{"compound": "SiH4 on the (0001) face of β-Si3N4 with surface densities of 6.0 nm⁻² Cl and 6.0 nm⁻² NH", "system": "coverage 0.67 × 10¹⁴ cm⁻², molecular state", "method": "RPA@PBEsol//r2SCAN+rVV10", "remark": "not checked against measurements", "electronic adsorption energy ΔE_ads, exothermic negative [eV]": -0.11}
{"compound": "O2* on PF3-precovered Ir(111), 2.9 PF3 nm⁻²", "system": "surface cell area 1.03 nm²", "method": "optB88-vdW//rev-vdW-DF2", "remark": "the same calculation in rev-vdW-DF2 missed its lab check on clean surfaces", "adsorbate binding energy (negative = attractive) [eV]": -1.59, "change in adsorption energy relative to the clean surface (positive = weaker binding) [eV]": 0.02}
{"compound": "1,3-dimethylimidazol-2-ylidene adsorbed on hydroxylated α-Al2O3(0001), with 15.3 bridging OH per nm²", "system": "coverage 0.73 × 10¹⁴ cm⁻², molecular state", "method": "HSE06-D3//r2SCAN+rVV10", "remark": "not checked against measurements", "electronic adsorption energy ΔE_ads, exothermic negative [eV]": -0.97}
{"compound": "CH3CH(CH3)CH3* on the N-terminated ε-TaN(10-11) surface", "method": "RPBE//rev-vdW-DF2", "remark": "the same calculation in rev-vdW-DF2 missed its lab check", "adsorbate binding energy (negative = attractive) [eV]": 0.03, "formation energy relative to CH4(g) and H2(g) [eV]": 2.40}
{"compound": "SiMe3Cl adsorbed on amorphous HfO2 with 6.7 OH per nm²", "system": "coverage 0.84 per nm², intact", "method": "RPBE-D3//r2SCAN+rVV10", "remark": "not checked against measurements; one small patch, and a learned potential made the glass", "electronic adsorption energy ΔE_ads, exothermic negative [eV]": -0.82}
{"compound": "SiH4 on Si(100)-(2×1) where every dimer carries one NH2 on one atom and one H on the other, the NH2 always on the same side of the row", "system": "coverage 0.85 × 10¹⁴ cm⁻², molecular state", "method": "HSE06-D3//r2SCAN+rVV10", "remark": "not checked against measurements", "electronic adsorption energy ΔE_ads, exothermic negative [eV]": -0.27}
{"compound": "CH3OH(ads) on Mo(111)", "method": "rev-vdW-DF2", "remark": "this method missed its lab check", "adsorbate binding energy (negative = attractive) [eV]": -0.91, "formation energy relative to CH4(g), H2O(g) and H2(g) [eV]": 0.27}
{"compound": "HfBr4/H(1 ML, fcc)/Ru(0001)", "system": "coverage 0.99 × 10¹⁴ cm⁻², molecular state", "method": "vdW-DF2", "remark": "not checked against measurements", "electronic adsorption energy ΔE_ads, exothermic negative [eV]": -0.47}
{"compound": "NH2 adsorbate on the (0001) surface of α-quartz SiO2 with a geminal silanol coverage of 9.7 per nm²", "system": "coverage 0.70 × 10¹⁴ cm⁻², molecular state", "method": "RPBE-D3//r2SCAN+rVV10", "remark": "the same calculation in r2SCAN+rVV10 missed its lab check", "electronic adsorption energy ΔE_ads, exothermic negative [eV]": -0.35}
{"compound": "Rh(CH2CHCH2)3 adsorbed on Rh(111) already carrying 5.1 H adatoms per square nanometre", "system": "surface cell area 1.57 nm²", "method": "rev-vdW-DF2", "remark": "this method missed its lab check on clean surfaces", "adsorbate binding energy (negative = attractive) [eV]": -1.28}
{"compound": "AlMe2(OiPr) adsorbed on AlN(0001), with NH2 on three in four of the top Al atoms and NH3 on the rest", "system": "coverage 1.00 × 10¹⁴ cm⁻², molecular state", "method": "r2SCAN+rVV10", "remark": "not checked against measurements; the slab has an unscreened polarization field; counts from the monomer, though the vapour can be largely dimers", "electronic adsorption energy ΔE_ads, exothermic negative [eV]": -1.54}
{"compound": "atomic Zn adsorbed on Co(0001)", "method": "RPBE//rev-vdW-DF2", "remark": "the same calculation in rev-vdW-DF2 missed its lab check", "adsorbate binding energy (negative = attractive) [eV]": -0.95, "formation energy referenced to solid Zn [eV]": -0.22}